* Al₂InGaO₆ (space group R3): DFT-PBE (remark: doubtful: it includes the strain energy of another functional's geometry) energy of mixing from In3GaO6 and Al3GaO6 in the R3 structure 34.45 meV/atom